{"compound": "CsAgV2Cl8", "space_group": "P-3, No. 147", "method": "r2SCAN+U+rVV10", "Weiss constant θ [K]": 2.9}
{"compound": "Rb2PuCl5", "space_group": "Pnma, No. 62", "method": "r2SCAN+rVV10", "electron effective mass m* [m₀]": 8.30}
{"compound": "TiAg4", "space_group": "I4/m, No. 87", "method": "r2SCAN meta-GGA", "resistivity–mean free path product along the worst axis [×10⁻¹⁶ Ω m²]": 62.5}
{"compound": "RbLiAl2Cl8", "space_group": "R-3, No. 148", "method": "r2SCAN+rVV10", "atomic volume [Å³ per atom]": 25}
{"compound": "SrAuGa", "space_group": "Imm2, No. 44", "method": "r2SCAN meta-GGA", "unscreened plasma energy of the conduction electrons [eV]": 3.71, "minimum principal-axis bare plasma energy ħω_p,min [eV]": 2.19, "lowest bulk plasmon energy [eV]": 11.36, "quasi-static Q_LSPR (−ε_1/ε_2) at 633 nm": 0.07, "solar energy absorption of an opaque layer [%]": 43, "luminous transmittance T_lum for a 10 nm thin film [%]": 24}
{"compound": "Sr3ScAs3", "space_group": "Pnma, No. 62", "method": "r2SCAN+rVV10", "enthalpy of formation [eV atom⁻¹]": -1.4}
{"compound": "Ti2Ni2Ir2GaAl", "space_group": "P-4m2, No. 115", "method": "r2SCAN meta-GGA", "perceptual lightness L*": 79, "color coordinate a*": -3, "b*": 2, "C* value in CIELAB color space": 4}
{"compound": "NH4CH2NS2", "space_group": "Cc, No. 9", "method": "r2SCAN+rVV10 shifted to the HSE06 gap", "principal refractive index at 589 nm (axis inclined 19° to c)": 1.88, "real part of the refractive index for E ∥ b at 589 nm": 1.90, "n (λ = 589 nm, E at 21° to a)": 2.04}